{"formula": "wurtzite ZnO with 2.08% of the anions replaced by S", "case": "no applied stress or strain, modeled with a Zn₄₈O₄₇S cell", "xc": "r2SCAN+rVV10", "volume per cation [Å^3]": 23.66, "c/a ratio": 1.612, "average internal parameter u": 0.3793}
{"formula": "wurtzite-structure AlN with 29.2% of its cation sites occupied by Sc", "case": "no applied stress, one SQS realization with cell contents Al₃₄Sc₁₄N₄₈", "xc": "r2SCAN+rVV10", "volume per cation [Å^3]": 22.73, "c/a ratio": 1.545, "average internal parameter u": 0.3923}
{"formula": "In-doped rocksalt Al₀.₆₇Sc₀.₃₃N with 2.08% of the cation sites substituted", "case": "no applied stress, one SQS realization with cell contents Al₃₁Sc₁₆InN₄₈", "xc": "r2SCAN+rVV10", "volume per cation [Å^3]": 18.89}
{"formula": "wurtzite Al0.67Sc0.33N with B on 16.7% of the cation sites", "case": "(0001) film at +2% biaxial strain, one quasi-random Al24Sc16B8N48 cell, lowest unconstrained path found for polarization reversal in 48 formula units", "xc": "r2SCAN+rVV10", "saddle-point volume per cation site [Å^3]": 22.20, "lattice parameter ratio c/a of the transition-state structure": 1.450, "computed bandgap energy (at the transition state) [eV]": 2.4}